Computed values

transition-state theory on optB88-vdW//r²SCAN+rVV10 predicts that the reaction [C4H7O]* + Hf(OtBu)4 → OtBu* + [C4H7O]Hf(OtBu)3* (Hf(OtBu)4 = tetrakis(tert-butoxo)hafnium) at a full inhibitor layer of butanal (bound by butanal → C4H7O* + ½ H2; 4.0 per nm²), less one molecule per cell, on pristine W(110) (1.48 nm² periodic slab, gas held at 10 Pa) (remark: not checked against measurements; from a constrained structure, not a true saddle; the final products' energy is unknown; with estimated vibrations) has a log₁₀ of the net reaction rate per surface site (s⁻¹) at 150 °C, side reactions ignored of -26.8, a log₁₀ of the net reaction rate per surface site (s⁻¹) at 250 °C, side reactions ignored of -23.0 and a log₁₀ of the net reaction rate per surface site (s⁻¹) at 350 °C, side reactions ignored of -20.5. transition-state theory on ωB97M-V//r²SCAN+rVV10 predicts that the reaction Mo(CO)5* + H2 → Mo(CO)4(H2)* + CO on amorphous Si3N4 with 4.3 NH2 and 4.3 NH per nm², carrying the product of Mo(CO)6 → Mo(CO)5* + CO (1.16 nm² periodic slab, gas held at 10 Pa) (remark: not checked against measurements; its edge-sharing tetrahedra may be unusually reactive; one patch of a glass that a learned potential made; the ligand could probably leave far faster unaided; the slab has a lower form) has a log₁₀ of the net reaction rate per surface site (s⁻¹) at 150 °C, side reactions ignored of -8.0, a log₁₀ of the net reaction rate per surface site (s⁻¹) at 250 °C, side reactions ignored of -5.3, a log₁₀ of the net reaction rate per surface site (s⁻¹) at 350 °C, side reactions ignored of -3.5 and a log₁₀ of the net reaction rate per surface site (s⁻¹) at 450 °C, side reactions ignored of -2.2. transition-state theory on r²SCAN+rVV10 gives the reaction O-[C3H9Si]* + Hf(NEtMe)4 → O-Hf(NEtMe)3* + [C3H9Si]NEtMe (Hf(NEtMe)4 = tetrakis(ethylmethylamido)hafnium) at a full inhibitor layer of (dimethylamino)trimethylsilane (bound by SiMe3(NMe2) + H* → SiC3H9* + C2H7N; 2.8 per nm²), less one molecule per cell, on a-SiO$_2$ (4.1 OH/nm²) (1.45 nm² periodic slab, gas held at 10 Pa) (remark: not checked against measurements; one patch of a glass that a learned potential made; other bonds change too; the slab has a lower form; with estimated vibrations) a log₁₀ of the net reaction rate per surface site (s⁻¹) at 150 °C, side reactions ignored of -25.9, a log₁₀ of the net reaction rate per surface site (s⁻¹) at 250 °C, side reactions ignored of -22.5 and a log₁₀ of the net reaction rate per surface site (s⁻¹) at 350 °C, side reactions ignored of -20.2. transition-state theory on optB88-vdW//r²SCAN+rVV10 predicts that the reaction Ru(EtCp)2 → C14H17Ru* + H* (by C-H scission; Ru(EtCp)2 = bis(ethylcyclopentadienyl)ruthenium) at a full inhibitor layer of acetylacetone (enol) (bound by Hacac → C5H7O2* + ½ H2; 2.5 per nm²) on pristine Ru(0001) (1.57 nm² periodic slab, gas held at 10 Pa) (remark: not checked against measurements; assumes that the H is carried off; from a constrained structure, not a true saddle; the inhibitors move aside, over an unknown barrier; with estimated vibrations) has a log₁₀ of the net reaction rate per surface site (s⁻¹) at 150 °C, side reactions ignored of 1.4, a log₁₀ of the net reaction rate per surface site (s⁻¹) at 250 °C, side reactions ignored of 0.8 and a log₁₀ of the net reaction rate per surface site (s⁻¹) at 350 °C, side reactions ignored of 0.5. transition-state theory on rev-vdW-DF2//r²SCAN+rVV10 predicts that the reaction MoO2Br2 → MoO2Br2* (between the inhibitors) at a full inhibitor layer of bis(dimethylamino)dimethylsilane (bound by SiMe2(NMe2)2 → SiC6H17N2* + ½ H2; 2.0 per nm²) on pristine Mo(110) (1.54 nm² periodic slab, gas held at 10 Pa) (remark: not checked against measurements; from a constrained structure, not a true saddle; the adsorbed precursor is ionized, so this holds only at about one per cell; the inhibitors move aside, over an unknown barrier; the top may be a constrained point on the way into the layer; with estimated vibrations) has a log₁₀ of the net reaction rate per surface site (s⁻¹) at 250 °C, side reactions ignored of 4.1, a log₁₀ of the net reaction rate per surface site (s⁻¹) at 400 °C, side reactions ignored of 4.0 and a log₁₀ of the net reaction rate per surface site (s⁻¹) at 550 °C, side reactions ignored of 3.6. transition-state theory on r²SCAN+rVV10 gives the reaction HfCl4 → HfCl3* + Cl* at a full inhibitor layer of methanesulfonic acid (bound by MeSO3H + OH* → CH3SO3* + H2O; 4.2 per nm²), less one molecule per cell, on amorphous HfO2 with 6.7 OH per nm² (1.19 nm² cell, gas at 10 Pa) (remark: not checked against measurements; one patch of a glass that a learned potential made; other bonds change too; the product can fall back, so it assumes a further step that takes 1 s; the reference layer relaxed to a lower form; with estimated vibrations) a log₁₀ of the net reaction rate per surface site (s⁻¹) at 150 °C, side reactions ignored of -9.1, a log₁₀ of the net reaction rate per surface site (s⁻¹) at 250 °C, side reactions ignored of -9.0 and a log₁₀ of the net reaction rate per surface site (s⁻¹) at 350 °C, side reactions ignored of -9.7. transition-state theory on r²SCAN+rVV10 predicts that the reaction CoCp2 → C10H9Co* + H* (by C-H scission; CoCp2 = bis(cyclopentadienyl)cobalt) at a full inhibitor layer of acetylacetone (enol) (bound by Hacac → C5H7O2* + ½ H2; 2.7 per nm²), less one molecule per cell, on pristine Co(0001) (1.47 nm² periodic slab, gas held at 10 Pa) (remark: not checked against measurements; assumes that the H is carried off; its electronic state is in doubt; with estimated vibrations) has a log₁₀ of the net reaction rate per surface site (s⁻¹) at 150 °C, side reactions ignored of 4.1, a log₁₀ of the net reaction rate per surface site (s⁻¹) at 250 °C, side reactions ignored of 3.5 and a log₁₀ of the net reaction rate per surface site (s⁻¹) at 350 °C, side reactions ignored of 2.8. transition-state theory on optB88-vdW//r²SCAN+rVV10 gives the reaction O-H* + Mo(PhEt)2 → O-Mo(PhEt)(PhEt·H)* (Mo(PhEt)2 = bis(ethylbenzene)molybdenum) at a full inhibitor layer of aniline (bound by aniline + OH* → C6H6N* + H2O; 4.5 per nm²), less one molecule per cell, on amorphous Al2O3 with 7.2 OH per nm² (1.11 nm² cell, gas at 10 Pa) (remark: not checked against measurements; from a constrained structure, not a true saddle; one patch of a glass that a learned potential made; the final products' energy is unknown; the slab has a lower form; with estimated vibrations) a log₁₀ of the net reaction rate per surface site (s⁻¹) at 150 °C, side reactions ignored of -71.9, a log₁₀ of the net reaction rate per surface site (s⁻¹) at 250 °C, side reactions ignored of -58.6 and a log₁₀ of the net reaction rate per surface site (s⁻¹) at 350 °C, side reactions ignored of -49.6. transition-state theory on rev-vdW-DF2//r²SCAN+rVV10 gives the reaction Hf(NMe2)4 → Hf(NMe2)3* + NMe2* (Hf(NMe2)4 = tetrakis(dimethylamido)hafnium) at a full inhibitor layer of pyridine (bound by pyridine → C5H4N* + ½ H2; 4.7 per nm²), less one molecule per cell, on pristine Cu(111) (1.48 nm² periodic slab, gas held at 10 Pa) (remark: not checked against measurements; from a constrained structure, not a true saddle; the final products' energy is unknown; the inhibitors move aside, over an unknown barrier; with estimated vibrations) a log₁₀ of the net reaction rate per surface site (s⁻¹) at 150 °C, side reactions ignored of -32.1, a log₁₀ of the net reaction rate per surface site (s⁻¹) at 250 °C, side reactions ignored of -27.0 and a log₁₀ of the net reaction rate per surface site (s⁻¹) at 350 °C, side reactions ignored of -23.5. transition-state theory on rev-vdW-DF2//r²SCAN+rVV10 gives the reaction Ru(tmm)(CO)3 → Ru(tmm)(CO)2* + CO* (Ru(tmm)(CO)3 = tricarbonyl(trimethylenemethane)ruthenium) at a full inhibitor layer of 3-hexyne (bound by hexyne → C6H9* + H*; 2.6 per nm²), less one molecule per cell, on bare C54-TiSi2(001) (1.57 nm² cell, gas at 10 Pa) (remark: not checked against measurements; other bonds change too; the product can fall back, so it assumes a further step that takes 1 s; the slab has a lower form; with estimated vibrations) a log₁₀ of the net reaction rate per surface site (s⁻¹) at 150 °C, side reactions ignored of 0.1, a log₁₀ of the net reaction rate per surface site (s⁻¹) at 250 °C, side reactions ignored of -2.9 and a log₁₀ of the net reaction rate per surface site (s⁻¹) at 350 °C, side reactions ignored of -4.8. transition-state theory on optB88-vdW//r²SCAN+rVV10 predicts that the reaction TiCl4 → TiCl3* + Cl* at a full inhibitor layer of acetylacetone (enol) (bound by Hacac → C5H7O2* + ½ H2; 3.4 per nm²) on clean (100) surface of TiN (1.78 nm² periodic slab, gas held at 10 Pa) (remark: not checked against measurements; the adsorbed precursor is ionized, so this holds only at about one per cell; the product can fall back, so it assumes a further step that takes 1 s; with estimated vibrations) has a log₁₀ of the net reaction rate per surface site (s⁻¹) at 150 °C, side reactions ignored of -12.3, a log₁₀ of the net reaction rate per surface site (s⁻¹) at 250 °C, side reactions ignored of -12.5 and a log₁₀ of the net reaction rate per surface site (s⁻¹) at 350 °C, side reactions ignored of -12.6. transition-state theory on optB88-vdW//r²SCAN+rVV10 gives the reaction OH* + BuSH → SBu* + H2O (BuSH = butanethiol) on hydroxylated monoclinic ZrO$_2$($\bar{1}$11) with 4.5 bridging OH nm⁻² (1.33 nm² periodic slab, gas held at 10 Pa) (remark: r2SCAN+rVV10 missed its lab check on sticking probabilities; includes a rearrangement of the surface; no saddle was found) a log₁₀ of the net reaction rate per surface site (s⁻¹) at 150 °C, side reactions ignored of 4.1, a log₁₀ of the net reaction rate per surface site (s⁻¹) at 250 °C, side reactions ignored of 3.9, a log₁₀ of the net reaction rate per surface site (s⁻¹) at 350 °C, side reactions ignored of 3.7 and a log₁₀ of the net reaction rate per surface site (s⁻¹) at 450 °C, side reactions ignored of 3.6. transition-state theory on optB88-vdW//r²SCAN+rVV10 gives the reaction O-H* + Ru(tmm)(CO)3 → O-Ru(CO)3(tmm·H)* (Ru(tmm)(CO)3 = tricarbonyl(trimethylenemethane)ruthenium) at a full inhibitor layer of trimethoxy(propyl)silane (bound by Si(nPr)(OMe)3 + H* → SiC5H13O2* + CH4O; 2.0 per nm²) on amorphous TiO2 with 4.1 OH per nm² (1.46 nm² cell, gas at 10 Pa) (remark: not checked against measurements; one patch of a glass that a learned potential made; the product can fall back, so it assumes a further step that takes 1 s; with estimated vibrations) a log₁₀ of the net reaction rate per surface site (s⁻¹) at 150 °C, side reactions ignored of -14.7, a log₁₀ of the net reaction rate per surface site (s⁻¹) at 250 °C, side reactions ignored of -12.1 and a log₁₀ of the net reaction rate per surface site (s⁻¹) at 350 °C, side reactions ignored of -11.2.